First-principles data

Q: What does r²SCAN+rVV10//rev-vdW-DF2 give for the elementary step Mo(CH2CHCHCH2)2(CH2CHCHCH)* + * → Mo(CH2CHCHCH2)2* + CH2CHCHCH* on Mo(110) (remark: the same calculation in rev-vdW-DF2 missed its lab check)?
A: The energy barrier for the surface reaction from the adsorbed initial state is 2.09 eV.

Task: estimate the rev-vdW-DF2 result for the elementary step CHCHCCHCHCHCCO* + * → CHCHCCHCHCHC* + CO* on Rh(100) (remark: this method missed its lab check).
Answer: energy barrier for the surface reaction from the adsorbed initial state 0.65 eV

Task: estimate the RPBE//rev-vdW-DF2 result for the conversion of adsorbed NH3 to adsorbed NH2 plus adsorbed hydrogen on Ru(10-15) covered beforehand by 1.2 DMBD per nm² (1.69 nm² cell, dmbd: 2,3-dimethylbutadiene).
Answer: energy barrier for the surface reaction from the adsorbed initial state 0.85 eV and reverse Ea relative to isolated adsorbed products 1.51 eV

Task: estimate the RPBE//rev-vdW-DF2 result for the reaction Ir(C2H4)2(Cp)* → Ir(cyclo[CCHCHCHCH])(C2H4)2* + H* on Ir(100).
Answer: energy barrier for the surface reaction from the adsorbed initial state 0.74 eV and energy of the activated complex relative to the reactant in the gas phase 0.83 eV